CuPt$_{4}$CoRu$_{2}$ (P4/mmm) / r²SCAN / net magnetic moment μ: 0.78 μ_B/atom
Mn3P4 (Immm) / TASK / net magnetic moment μ: 1.29 μ_B/atom
Ni$_{3}$RuCu$_{3}$Mo (Amm2) / GGA-PBEsol / net magnetic moment μ: 0.13 μ_B/atom
CrAgRb$_{2}$I$_{6}$ (P-3m1) / HSE / net magnetic moment μ: 0.30 μ_B/atom
Sn$_{2}$Au$_{2}$Ce (I4/mmm) / r²SCAN (remark: doubtful) / net magnetic moment μ: 0.24 μ_B/atom
CoScF$_{6}$ (R-3), using the TlCoF$_{6}$ cell parameters / r²SCAN / net magnetic moment μ: 0.50 μ_B/atom
La$_{3}$GdO (P4/mmm) / HSE / net magnetic moment μ: 0.00 μ_B/atom
CrRbSe$_{2}$ (C2/c) / HSE / net magnetic moment μ: 0.00 μ_B/atom
L12 CoNi3 (Pm-3m) / HSE (remark: doubtful) / net magnetic moment μ: 1.02 μ_B/atom; vs measured: CoNi3 (Fm-3m): saturation moment per atom = 0.9 μB (extrapolated to 0 K and infinite field, magnetic induction)
MnCdS$_{2}$ (Cm), (100) plane strained biaxially by -1% / GGA-PBEsol / net magnetic moment μ: 0.00 μ_B/atom
ScCr2AlO6 (R3), +1.6% uniaxial strain along [0001], other dimensions held / LDA+U / net magnetic moment μ: 0.60 μ_B/atom
InCo$_{3}$Sc$_{2}$ (P6$_{3}$/mmc) / GGA-PBEsol / net magnetic moment μ: 0.34 μ_B/atom
Ni$_{5}$Co$_{3}$ (P4/mmm) / DFT-LDA / net magnetic moment μ: 0.99 μ_B/atom
AlMnLa$_{2}$Se$_{6}$ (Fm-3m) / HSE / net magnetic moment μ: 0.40 μ_B/atom
C14H24CoN2O15As4 (C2/c) / optB88-vdW+U / net magnetic moment μ: 0.05 μ_B/atom
RbKMoCl4Br2 (C2), -2.4% uniaxial strain along [001] / HSE / net magnetic moment μ: 0.22 μ_B/atom
Fe$_{4}$VHf$_{3}$ (P4/mmm) / r²SCAN (remark: doubtful) / net magnetic moment μ: 0.29 μ_B/atom
Fe$_{3}$Ta$_{2}$Zr (P4/mmm), (001) plane strained biaxially by +1.2% / MN15-L / net magnetic moment μ: 0.53 μ_B/atom
AlCuTi (Imma) / r²SCAN / net magnetic moment μ: 0.44 μ_B/atom
VSe (P6$_{3}$/mmc), (0001) plane strained biaxially by +1% / r²SCAN (remark: not the ground state) / net magnetic moment μ: 1.49 μ_B/atom
MnNiGe (P63/mmc), spins parallel / r²SCAN / net magnetic moment μ: 1.28 μ_B/atom
Pd$_{4}$Co$_{3}$Fe$_{8}$Mn (P4mm) / PBEsol+SOC / net magnetic moment μ: 1.73 μ_B/atom
MoKCs$_{2}$F$_{6}$ (Fm-3m) / optPBE-vdW / net magnetic moment μ: 0.30 μ_B/atom
murdochite-type MnMg$_{6}$O$_{8}$ / vdW-DF2 / net magnetic moment μ: 0.20 μ_B/atom
SrMnIn3 (Pm-3m) / AK13 / net magnetic moment μ: 0.00 μ_B/atom
Ga$_{3}$Np (P4/mmm), +2.25% [110] uniaxial strain / optB86b-vdW (remark: not the ground state) / net magnetic moment μ: 0.00 μ_B/atom
CrCuSrS$_{3}$ (Cmcm), ++− spin pattern / SCAN0 / net magnetic moment μ: 0.17 μ_B/atom
Mn3Co5Ni2 (P3m1), on the lattice of Mn3Co5Pd2 / r²SCAN (remark: doubtful) / net magnetic moment μ: 2.07 μ_B/atom
Y2CoCrO6 (R-3), on the lattice of La2CoCrO6 / HSE / net magnetic moment μ: 0.30 μ_B/atom
AlPt$_{12}$Mo$_{3}$ (P4/mmm), using the Cr$_{3}$Pt$_{12}$Al cell parameters / HISS / net magnetic moment μ: 0.36 μ_B/atom
CoCu$_{2}$Ba$_{2}$O$_{2}$Se$_{2}$ (I4/mmm) / AM05 / net magnetic moment μ: 0.24 μ_B/atom
manganese dihydride (I4/mmm, no. 139) / HSE (remark: not the ground state) / net magnetic moment μ: 0.00 μ_B/atom